Simulation summary

Ba1 Bi1 Na1 O6 Ti1 [No. 216], +1% uniaxial deformation along [001] by DFT-PBEsol -> volume 13.5 A^3/atom
Fe2 Ge1 S2 Se1 [No. 7], -1.6% uniaxial deformation along [001] by PET-OMAD-S (machine-learned potential) -> volume 13.9 A^3/atom
HgZn4Te5 [I-4m2] by DFT-PBEsol -> volume 29.0 A^3/atom
Ti5 Zr1 [No. 187], pressure: 10 GPa by EAM (force field) -> volume 17.3 A^3/atom